First-principles data

Formula; Space group; System; Functional; Largest screened d-shell local moment in the paramagnetic phase [μB]; Maximum instantaneous local moment of a d shell [μB]; Ratio of the quasiparticle effective mass to the band mass
(101̄0)-oriented hexagonal Nb₂RuCo₃ surface; P6₃/mmc; 4.1 Å thick film; PBEsol+DMFT; 0.501; 1.773; 1.524